First-principles data

[r2SCAN+rVV10] SiMe3Cl adsorbed on GaN(10-10), with one NH2 on each top Ga and one H on each top N, coverage 1.01 per nm², intact (remark: not checked against measurements): Ead (negative values indicate attraction to the surface) = -0.45 eV